Relaxed structures from a DFT study of P substituting for Si at the coincidence interface of C54 TiSi2(001) with Ti-terminated TiN(111)

They can include metastable forms and reference structures, such as a clean host or a free molecule. Learned potentials proposed many of the starting structures, and made any amorphous part.

A slab (N57Si84Ti118, net moment 10.5 μB), relaxed in r2SCAN with the first 59 atoms held:
259
Lattice="11.873 4.1324 0 2.3153 12.3972 0 0 0 33.44" pbc="T T F"
N 5.993 2.881 12.629
N 10.833 10.036 12.637
N 9.554 12.662 12.638
N 11.152 15.067 12.637
N 1.489 0.721 12.671
N 3.136 3.07 12.661
N 10.489 5.062 12.72
N 7.623 5.269 12.656
N 4.684 5.479 12.679
N 1.853 5.725 12.714
N 12.097 7.457 12.729
N 9.222 7.666 12.7
N 6.315 7.886 12.724
N 3.45 8.088 12.681
N 7.937 10.29 12.687
N 5.061 10.464 12.736
N 2.166 10.709 12.698
N 12.441 12.46 12.67
N 6.671 12.865 12.661
Ti 6.109 4.567 13.722
Ti 10.93 11.698 13.731
Ti 4.564 2.109 13.843
Ti 7.717 6.919 13.849
Ti 9.324 9.356 13.83
Ti 5.141 12.143 13.834
Ti 1.655 2.391 13.873
Ti 8.968 4.285 13.901
Ti 3.227 4.673 13.916
Ti 4.81 7.104 13.888
Ti 1.941 7.447 13.91
Ti 12.232 9.164 13.885
Ti 3.497 9.743 13.884
Ti 8.077 11.992 13.892
Ti 2.341 12.381 13.874
Ti 12.467 14.15 13.855
Ti 9.672 14.332 13.866
Ti 10.572 6.721 13.986
Ti 6.492 9.552 13.988
Si 6.182 6.657 16.047
Si 10.833 9.557 16.049
Si 13.532 13.508 16.039
Si 8.488 13.602 16.032
Si 1.203 1.204 16.094
Si 3.486 2.709 16.054
Si 8.522 5.519 16.061
Si 8.543 10.79 16.062
Si 3.856 11.013 16.078
Si 10.798 15.091 16.07
Ti 6.071 3.892 16.218
Si 3.765 5.577 16.19
Si 1.316 6.602 16.196
Ti 10.915 12.4 16.217
Ti 1.279 3.96 16.28
Ti 10.782 3.991 16.3
Ti 3.899 8.213 16.301
Ti 8.494 8.15 16.286
Ti 6.212 12.269 16.264
Si 6.184 9.599 16.443
Si 10.831 6.714 16.457
Ti 4.488 2.155 6.504
Ti 1.608 2.373 6.511
Ti 8.991 4.333 6.507
Ti 6.106 4.551 6.503
Ti 3.222 4.767 6.507
Ti 10.603 6.722 6.513
Ti 7.722 6.941 6.51
Ti 4.84 7.161 6.512
Ti 1.958 7.377 6.51
Ti 12.215 9.114 6.511
Ti 9.335 9.328 6.511
Ti 6.455 9.548 6.514
Ti 3.575 9.77 6.515
Ti 10.95 11.723 6.502
Ti 8.069 11.939 6.505
Ti 5.189 12.158 6.512
Ti 2.312 12.38 6.511
Ti 12.569 14.12 6.505
Ti 9.687 14.336 6.499
N 2.988 1.429 7.669
N 7.487 3.607 7.662
N 4.602 3.824 7.663
N 1.723 4.041 7.671
N 11.983 5.781 7.675
N 9.105 5.998 7.674
N 6.219 6.217 7.67
N 3.337 6.436 7.67
N 10.717 8.386 7.674
N 7.835 8.604 7.674
N 4.955 8.823 7.676
N 2.077 9.044 7.672
N 12.332 10.782 7.669
N 9.449 10.995 7.667
N 6.569 11.213 7.671
N 3.691 11.435 7.677
N 11.066 13.393 7.661
N 8.183 13.608 7.662
N 12.685 15.787 7.67
Ti 1.488 0.704 8.904
Ti 5.984 2.88 8.884
Ti 3.102 3.097 8.897
Ti 10.485 5.057 8.91
Ti 7.602 5.276 8.893
Ti 4.717 5.49 8.892
Ti 1.841 5.707 8.904
Ti 12.099 7.447 8.909
Ti 9.216 7.665 8.908
Ti 6.334 7.882 8.91
Ti 3.455 8.1 8.91
Ti 10.832 10.054 8.895
Ti 7.947 10.27 8.903
Ti 5.069 10.488 8.909
Ti 2.19 10.711 8.903
Ti 12.447 12.45 8.89
Ti 9.564 12.664 8.885
Ti 6.682 12.879 8.895
Ti 11.183 15.062 8.893
N 4.486 2.15 10.164
N 1.604 2.374 10.188
N 8.989 4.336 10.173
N 6.1 4.553 10.16
N 3.214 4.766 10.177
N 10.604 6.72 10.19
N 7.723 6.94 10.186
N 4.831 7.16 10.185
N 1.955 7.378 10.178
N 12.216 9.111 10.184
N 9.33 9.321 10.183
N 6.448 9.542 10.194
N 3.571 9.765 10.191
N 10.947 11.72 10.165
N 8.058 11.936 10.171
N 5.184 12.152 10.183
N 12.565 14.125 10.172
N 9.678 14.332 10.156
N 14.18 16.515 10.19
Ti 7.493 3.609 11.425
Ti 4.593 3.826 11.432
Ti 6.208 6.224 11.443
Ti 12.336 10.777 11.444
Ti 9.438 10.984 11.431
Ti 11.062 13.397 11.428
Ti 8.186 13.605 11.437
Ti 2.983 1.427 11.451
Ti 1.724 4.044 11.482
Ti 11.985 5.787 11.489
Ti 9.107 5.997 11.475
Ti 3.337 6.426 11.472
Ti 10.722 8.378 11.473
Ti 7.82 8.6 11.484
Ti 4.952 8.828 11.498
Ti 2.057 9.044 11.457
Ti 6.563 11.204 11.478
Ti 3.681 11.436 11.461
Ti 12.684 15.79 11.474
Ti 4.93 1.94 18.233
Ti 12.066 14.341 18.238
Si 7.366 3.343 18.29
Si 2.593 3.357 18.335
Si 4.877 4.691 18.306
Ti 7.314 6.076 18.318
Si 2.537 8.793 18.339
Ti 9.693 10.208 18.315
Si 2.575 11.585 18.325
Si 12.12 11.601 18.312
Si 9.619 12.945 18.288
Si 4.857 12.961 18.302
Si 9.643 4.725 18.382
Ti 2.56 6.075 18.39
Ti 12.093 6.056 18.425
Si 4.997 7.46 18.405
Si 9.689 7.475 18.43
Si 7.313 8.812 18.423
Si 12.011 8.817 18.397
Ti 4.899 10.227 18.409
Si 7.353 11.554 18.359
Si 4.988 3.321 20.425
Si 7.246 12.957 20.434
Si 12.003 12.963 20.442
Ti 9.659 14.337 20.438
Si 12.063 15.718 20.447
Si 0.166 0.517 20.508
Ti 2.567 1.946 20.472
Si 2.532 4.68 20.499
Si 7.276 4.664 20.461
Ti 4.932 6.055 20.495
Ti 9.684 6.072 20.526
Si 7.34 7.447 20.514
Si 2.593 7.467 20.505
Si 12.091 7.478 20.513
Si 4.901 8.807 20.512
Si 9.654 8.84 20.518
Ti 2.554 10.198 20.483
Ti 7.311 10.213 20.518
Ti 12.061 10.23 20.498
Si 4.954 11.63 20.5
Si 9.724 11.621 20.462
Si 1.365 2.626 22.635
Si 6.12 2.621 22.555
Ti 3.781 4.009 22.598
Ti 8.524 4.01 22.596
Si 1.417 5.389 22.618
Si 6.182 5.406 22.582
Si 10.936 5.401 22.604
Si 3.712 6.759 22.634
Ti 6.12 8.14 22.63
Ti 10.879 8.148 22.632
Si 3.756 9.517 22.647
Si 6.054 10.875 22.598
Si 10.811 10.893 22.608
Ti 3.718 12.27 22.631
Ti 8.461 12.269 22.589
Ti 13.221 12.273 22.606
Si 6.124 13.656 22.57
Si 10.875 13.658 22.597
Si 13.181 15.014 22.578
Si 8.478 6.767 22.659
Si 8.524 9.525 22.653
Si 3.762 2.591 24.712
Ti 6.158 4.013 24.701
Ti 10.898 4.004 24.715
Si 6.151 6.73 24.738
Si 10.911 6.727 24.743
Si 1.351 6.752 24.738
Si 6.087 9.549 24.744
Si 10.882 9.543 24.749
Ti 6.076 12.268 24.713
Si 8.481 13.691 24.704
Si 13.2 13.684 24.719
Si 10.777 15.018 24.739
Si 1.458 1.264 24.771
Ti 1.399 4.021 24.811
Si 3.825 5.372 24.752
Si 8.586 5.377 24.761
Ti 3.732 8.129 24.839
Si 3.653 10.894 24.773
Si 8.41 10.916 24.757
Ti 10.839 12.269 24.791
Ti 8.507 8.15 24.852
Si 2.77 3.299 26.836
Ti 2.615 6.073 26.83
Ti 9.615 10.214 26.841
Si 9.48 12.974 26.825
Ti 4.97 1.945 26.892
Si 7.312 3.39 26.883
Si 9.771 4.622 26.924
Si 5.011 4.653 26.911
Ti 7.413 6.091 26.868
Ti 12.162 6.086 26.894
Si 5.132 7.318 26.88
Si 9.898 7.327 26.88
Si 11.892 8.915 26.899
Si 2.337 8.959 26.86
Si 7.099 8.95 26.882
Ti 4.826 10.187 26.879
Si 12.207 11.518 26.891
Si 7.228 11.633 26.918
Si 2.452 11.655 26.933
Si 4.942 12.889 26.908
Ti 11.943 14.323 26.871
